Formula; Symmetry; System; Method; Remark; Result
uncovered (110) surface of SnO₂ with the rutile structure; -; ordered monolayer of the amine C4H11N (R-NH2 → RNH2*, R = butyl), 3.11 molecules per square nanometre, with 2 in the computational cell; r²SCAN+rVV10 on rev-vdW-DF2 geometries; "not checked against measurements; sensitive to the slab's thickness"; energy of reaction per attached molecule starting from the unfunctionalised substrate and the gas (negative if downhill) -2.22 eV
inward F diffusion at stepped Ir(211); -; weakest-bound of 7 F adatoms per supercell (9.6 atoms/nm²), from its preferred subsurface site in the top 2.15 Å to its preferred site 2.15 to 4.3 Å below the surface, others still adsorbed; BEEF-vdW on rescaled rev-vdW-DF2 geometries; "not checked against measurements; metastable, as a structure with a displaced host atom lies over 1 eV lower; a lower minimum on the outer side makes the barrier from there higher; the saddle leads to a state with a displaced host atom"; overall energy barrier without zero-point correction 0.73 eV
bare (111) face of Cu₂O; -; "N atom (in C8H21N2Si; bonded to H, C and Si, and to Cu of the surface) of reacted SiH2(NHtBu)2 (split into C8H21N2Si (on Cu and O) and OH (with O from the slab, with no bond to the surface)), at a coverage of 0.81/nm²"; r²SCAN on r²SCAN+rVV10 geometries; "another termination may be more stable; the surface is metastable, as it has a lower form; includes a rearrangement of the slab; other products may be lower"; "Q_Bader of N (ground state) -1.46 e; N Bader charge (core-hole state, incl. hole charge) -1.34 e; adsorbate Bader electron gain in the core-hole state (overstates charge transfer) 0.28"
unsupported (001) nanosheet comprising 6 cationic layers of orthorhombic Pca21-ZrO₂; -; polar axis: c, cell area: 27 Å², HCl uptake: 1 per face per cell, face labels: as-cut polarization; LDA on r²SCAN+rVV10 geometries; "not checked against measurements; the film left that phase as it relaxed, and what it became depends on the search; rough, as the bare film leaves this phase"; adsorption energy per HCl relative to the bare film (negative if favorable) -2.384 eV
α-cristobalite SiO₂(101) surface with 4.9 single silanol groups per nm²; -; "O atom (bonded to C and In; accepting 2 H bonds from O) of intact adsorbed InMe2(OiPr), at a coverage of 0.61/nm²"; r²SCAN+rVV10; at best metastable, as a reacted form is lower; "internuclear distance of the oxygen-carbon bond 1.44 Å; internuclear distance of the oxygen-indium bond 2.16 Å; closest H···acceptor contact distance in hydrogen bonds received from O–H groups 1.55 Å; vertical position with respect to the top non-H surface atom prior to adsorption 1.4 Å"
an O vacancy in amorphous Ga-Sn oxide (Ga:Sn = 1:1); -; mean over 3 sites with 2 Ga + 1 Sn around the O site; HSE; "a learned potential made the glass; not checked against measurements; the RPA puts such levels lower in energy; some of its traps are shallow in r2SCAN, and may ionise in a larger cell; at some sites another trap is over 1 eV lower"; "(0/2+) CTL below the CBM -0.35 eV; E_C − ε(+2/0) after any downhill hop in each charge state -0.62 eV; +2/0 transition level below the conduction band, with both charges kept at one site -0.22 eV"
(0001) surface of GaN, three quarters of its topmost gallium atoms capped by NH₂ and the remainder by NH₃, after exchanging 2.9 NH₂ per square nanometer for chlorine; -; surface area of 1.05 nm² per cell; r²SCAN+rVV10; the polar slab has an unscreened field; "pre-modification mean Bader charge of surface Ga that becomes bonded to 1 added Cl 1.68 e; post-modification mean Bader charge of surface Ga bound to 1 added Cl 1.66 e; mean Ga–N back-bond length before modification, for back bonds that stay intact, surface Ga bonded to 1 of the added Cl 1.949 Å; d_bb(Ga–N), mean over intact back bonds, after modification, surface Ga bonded to 1 added Cl 1.928 Å"
reaction Ni(CH2CHCH2)(Cp)* → Ni(CH2CHCH2)* + (Cp)* on Ni-terminated δ-Ni2Si(100) (axes b < a < c) precovered with 2.9 N(CH3)2 per nm²; -; in-plane cell area 1.05 nm²; r²SCAN+rVV10//rev-vdW-DF2; "the same calculation in rev-vdW-DF2 missed its lab check on clean surfaces' barriers; the barrier may be too high, as the path starts above the reactants' lowest state; the layer rearranges into a higher form than its reference, and a lower one may exist; it binds differently on the clean surface"; transition-state destabilisation relative to the clean surface, both energies referenced to the gas (positive = less stable) 2.72 eV
Nb; Im-3m; Rh migration by the interstitial mechanism; r²SCAN; -; "net Bader charge of the Rh atom in the transition state -1.57 e; m_Rh at the TS 0 Bohr magnetons; defect relaxation volume in the saddle-point configuration 23.4 Å^3; shortest Rh-Nb interatomic distance at the saddle point 2.34 Å"
Ta(NtBu)(NEt2)3 adsorbed on a free monolayer of WSe2; -; coverage 0.66 per nm², intact; r²SCAN+rVV10; -; "total Bader charge summed over the adsorbate atoms, net of nuclear charge -0.02 e; vacuum level shift ΔE_vac due to adsorption -0.23 eV"
zircon-type ZrSiO₄; -; lanthanum–fluorine complex (LaZr–FO), most favourable atomic arrangement for each defect charge; DD-r²SCAN; not checked against measurements; "ΔV_rel (q = +1, E_F = E_V) 18.0 Å^3; trace of the relaxation volume tensor for q = +1, E_F at the CBM 22.3 Å^3"
monoclinic HfO₂; -; substitutional lutetium impurity at the hafnium site (LuHf), charge 0, spin 1/2, about C1 symmetry, nucleus: Hf with 7 O at 2.04 to 2.22 Å, 2.21 Å from the atom with the most spin; r²SCAN on HSE06 geometries; a lower, rearranged state exists; Voronoi spin population of the atom -0.012 electrons
clean Ge(100)-p(2×2) with buckled dimers; -; "C atom (in C2H6N; bonded to 3 H and N; one of 2 alike) of the adsorbed product of the step Sn(NMe2)4 → Sn(NMe2)3* + NMe2*, at a coverage of 0.78/nm²"; HSE06 ΔSCF on r²SCAN+rVV10 geometries; "not checked against measurements; the product may have lower forms"; XPS chemical shift of C 1s relative to carbon bonded to 3 H and N in gaseous tetrakis(dimethylamino)tin -0.92 eV
rhombohedral LaAlO₃; No. 167; fluorine interstitial (Fᵢ); DD-RSH-CAM; "r2SCAN misplaces the host's 4f levels; a lower state may be missing; the host's gap may be too wide; this method missed its lab check"; "(−/+) CTL above the VBM 3.39 eV; (−/+) CTL below the CBM 3.03 eV"
gas-phase ligand-exchange reaction Sn(N(CH₃)₂)4 + BH₃ → SnH(N(CH₃)₂)3 + BH₂N(CH₃)₂; -; -; r²SCAN-D4//ωB97X-D3(BJ); not checked against measurements; enthalpy barrier at 298 K with respect to the free reactants on the singlet potential energy surface -120.7 kJ mol⁻¹
HfZrO₄; No. 7; nitrogen–magnesium complex (NO–MgHf), polar orthorhombic phase, Hf and Zr in alternate (001) planes, charge -1, at a 3-fold site of O, C1 symmetry, local vibrational mode: the only one, mainly a stretch of O-N; r²SCAN; "its lab check passed, but had no case like this; may lie within the host's longitudinal optical band"; "ω_harm 813 cm^-1; harmonic LVM frequency (defect nitrogen as ¹⁵N instead of ¹⁴N) 796 cm^-1; harmonic vibrational frequency with ¹⁸O substituted for ¹⁶O at an O site 1.52 Å from the defect N atom 798 cm^-1"